{"compound": "CoBaGe2", "space_group": "Cmcm", "method": "r²SCAN", "average net Bader charge per Ba atom [e]": 1.22, "average net Bader charge per Co atom [e]": -0.08, "average net Bader charge per Ge atom [e]": -0.57}
{"compound": "Sr3CaPd8", "space_group": "R3m", "method": "r²SCAN", "average net Bader charge per Sr atom [e]": 1.33, "average net Bader charge per Ca atom [e]": 1.38, "average net Bader charge per Pd atom [e]": -0.67}
{"compound": "C13H17NO3S3", "space_group": "P-1", "method": "r2SCAN+rVV10", "average net Bader charge per C atom [e]": 0.04, "average net Bader charge per H atom [e]": 0.11, "average net Bader charge per O atom [e]": -1.32, "average net Bader charge per N atom [e]": -1.43, "average net Bader charge per S atom [e]": 1.01}
{"compound": "Ir2TiZrSr", "space_group": "I-4m2", "method": "r²SCAN", "average net Bader charge per Sr atom [e]": 1.35, "average net Bader charge per Zr atom [e]": 1.48, "average net Bader charge per Ti atom [e]": 1.33, "average net Bader charge per Ir atom [e]": -2.08}
{"compound": "La3SbSe2", "space_group": "Immm", "method": "r2SCAN+rVV10", "average net Bader charge per La atom [e]": 1.56, "average net Bader charge per Sb atom [e]": -1.72, "average net Bader charge per Se atom [e]": -1.49}
{"compound": "InPdBaGe2", "space_group": "I4mm", "method": "r²SCAN", "average net Bader charge per Ba atom [e]": 1.25, "average net Bader charge per Pd atom [e]": -0.72, "average net Bader charge per In atom [e]": 0.05, "average net Bader charge per Ge atom [e]": -0.29}
{"compound": "Cr12Ga2Mn3Se24", "space_group": "I-4m2", "method": "r²SCAN", "average net Bader charge per Mn atom [e]": 1.15, "average net Bader charge per Ga atom [e]": 1.09, "average net Bader charge per Cr atom [e]": 1.27, "average net Bader charge per Se atom [e]": -0.87}
{"compound": "Pr5Ge3C", "space_group": "P6_3/mcm", "method": "r²SCAN", "average net Bader charge per Pr atom [e]": 1.46, "average net Bader charge per Ge atom [e]": -1.78, "average net Bader charge per C atom [e]": -1.94}
{"compound": "Sc2HfAg", "space_group": "P4/mmm", "method": "r²SCAN", "average net Bader charge per Sc atom [e]": 1.28, "average net Bader charge per Hf atom [e]": -1.17, "average net Bader charge per Ag atom [e]": -1.38}
{"compound": "Sn7Ba6S20", "space_group": "C2/c", "method": "r2SCAN+rVV10", "average net Bader charge per Ba atom [e]": 1.53, "average net Bader charge per Sn atom [e]": 1.60, "average net Bader charge per S atom [e]": -1.02}
{"compound": "NbRb2I6", "space_group": "C2/m", "method": "r2SCAN+rVV10", "average net Bader charge per Rb atom [e]": 0.85, "average net Bader charge per Nb atom [e]": 1.67, "average net Bader charge per I atom [e]": -0.56}
{"compound": "C14H17NO3", "space_group": "P-1", "method": "r2SCAN+rVV10", "average net Bader charge per C atom [e]": 0.24, "average net Bader charge per H atom [e]": 0.10, "average net Bader charge per O atom [e]": -1.25, "average net Bader charge per N atom [e]": -1.33}
{"compound": "Pb2SnSe3", "space_group": "Immm", "method": "r2SCAN+rVV10", "average net Bader charge per Pb atom [e]": 0.93, "average net Bader charge per Sn atom [e]": 0.94, "average net Bader charge per Se atom [e]": -0.93}
{"compound": "Pt2Rh9Fe", "space_group": "P4/mmm", "method": "r²SCAN", "average net Bader charge per Fe atom [e]": 0.79, "average net Bader charge per Rh atom [e]": -0.02, "average net Bader charge per Pt atom [e]": -0.30}
{"compound": "Zn3Ta3N", "space_group": "Fd-3m", "method": "r²SCAN", "average net Bader charge per Ta atom [e]": 0.99, "average net Bader charge per Zn atom [e]": -0.35, "average net Bader charge per N atom [e]": -1.91}
{"compound": "Ga2Sr2S5", "space_group": "Pbca", "method": "r²SCAN", "average net Bader charge per Sr atom [e]": 1.57, "average net Bader charge per Ga atom [e]": 1.31, "average net Bader charge per S atom [e]": -1.15}
{"compound": "W2Mn2Fe2GaAl", "space_group": "P-4m2", "method": "r²SCAN", "average net Bader charge per W atom [e]": -0.17, "average net Bader charge per Mn atom [e]": -0.14, "average net Bader charge per Fe atom [e]": -0.35, "average net Bader charge per Ga atom [e]": -0.07, "average net Bader charge per Al atom [e]": 1.39}
{"compound": "Ga4Ru4La3", "space_group": "I-43m", "method": "r²SCAN", "average net Bader charge per La atom [e]": 1.40, "average net Bader charge per Ru atom [e]": -0.80, "average net Bader charge per Ga atom [e]": -0.25}
{"compound": "AlMg4Sr5", "space_group": "P4/mmm", "method": "r²SCAN", "average net Bader charge per Sr atom [e]": 1.16, "average net Bader charge per Mg atom [e]": -1.06, "average net Bader charge per Al atom [e]": -1.55}
{"compound": "C17H18O4S", "space_group": "P21", "method": "r2SCAN+rVV10", "average net Bader charge per C atom [e]": 0.02, "average net Bader charge per H atom [e]": 0.09, "average net Bader charge per O atom [e]": -1.28, "average net Bader charge per S atom [e]": 3.24}
{"compound": "Pt3Pd6CaSr2", "space_group": "R-3m", "method": "r²SCAN", "average net Bader charge per Sr atom [e]": 1.35, "average net Bader charge per Ca atom [e]": 1.48, "average net Bader charge per Pd atom [e]": -0.37, "average net Bader charge per Pt atom [e]": -0.65}
{"compound": "Zr2NbGa", "space_group": "P4/mmm", "method": "r²SCAN", "average net Bader charge per Zr atom [e]": 0.88, "average net Bader charge per Nb atom [e]": -0.44, "average net Bader charge per Ga atom [e]": -1.33}
{"compound": "CaTm2S4", "space_group": "Pnma", "method": "r²SCAN", "average net Bader charge per Ca atom [e]": 1.55, "average net Bader charge per Tm atom [e]": 1.99, "average net Bader charge per S atom [e]": -1.38}
{"compound": "Ba2MgTaO6", "space_group": "Fm-3m", "method": "r²SCAN", "average net Bader charge per Ba atom [e]": 1.59, "average net Bader charge per Mg atom [e]": 1.76, "average net Bader charge per Ta atom [e]": 2.96, "average net Bader charge per O atom [e]": -1.32}
{"compound": "Ni14MoW", "space_group": "P4/mmm", "method": "r²SCAN", "average net Bader charge per W atom [e]": 0.86, "average net Bader charge per Mo atom [e]": 0.82, "average net Bader charge per Ni atom [e]": -0.12}
{"compound": "C6H18FeHgN4Sb2Se5", "space_group": "P-1", "method": "r2SCAN+rVV10", "average net Bader charge per N atom [e]": -1.16, "average net Bader charge per H atom [e]": 0.16, "average net Bader charge per Hg atom [e]": 0.38, "average net Bader charge per Fe atom [e]": 1.25, "average net Bader charge per Sb atom [e]": 0.93, "average net Bader charge per C atom [e]": 0.32}
{"compound": "AlCdCl4", "space_group": "P-1", "method": "r2SCAN+rVV10", "average net Bader charge per Cd atom [e]": 0.68, "average net Bader charge per Al atom [e]": 2.46, "average net Bader charge per Cl atom [e]": -0.78}
{"compound": "CuRu2La4", "space_group": "Cm", "method": "r²SCAN", "average net Bader charge per La atom [e]": 1.05, "average net Bader charge per Ru atom [e]": -1.58, "average net Bader charge per Cu atom [e]": -1.04}
{"compound": "Rh2Ge", "space_group": "Pnma", "method": "r²SCAN", "average net Bader charge per Rh atom [e]": -0.26, "average net Bader charge per Ge atom [e]": 0.52}
{"compound": "CaCuGeO4·H2O", "space_group": "P2_1/c", "method": "r2SCAN+U", "average net Bader charge per Ca atom [e]": 1.64, "average net Bader charge per Cu atom [e]": 1.20, "average net Bader charge per Ge atom [e]": 2.43, "average net Bader charge per O atom [e]": -1.31, "average net Bader charge per H atom [e]": 0.63}
{"compound": "NbTe4I", "space_group": "P2_1/c", "method": "r2SCAN+rVV10", "average net Bader charge per Nb atom [e]": 1.23, "average net Bader charge per Te atom [e]": -0.20, "average net Bader charge per I atom [e]": -0.43}
{"compound": "Cu2CeKP2", "space_group": "P-3m1", "method": "r²SCAN", "average net Bader charge per K atom [e]": 0.77, "average net Bader charge per Ce atom [e]": 1.62, "average net Bader charge per Cu atom [e]": 0.02, "average net Bader charge per P atom [e]": -1.21}